Simulation summary

tricalcium uranate in P21/c, monoclinic was studied in DFT (r2SCAN), where its C44 equals 57.5 GPa, its C55 equals 48.9 GPa, its C66 equals 47.9 GPa, its C15 equals -6.0 GPa, its C25 equals -5.2 GPa and its C35 equals 11.0 GPa.
K5H4Br in R-3m was studied in r²SCAN with spin–orbit coupling, where its magnitude of the valence-band spin splitting equals 0.00 meV, its valence-band spin-splitting coefficient α equals 0.00 eV Å, its conduction band spin-splitting energy equals 0.00 meV and its spin-splitting strength α in the conduction band equals 0.00 eV Å.